monoclinic Co4Ni2Pt3Cu [Cm, #8] | r2SCAN | V/N 12.4 Å³/atom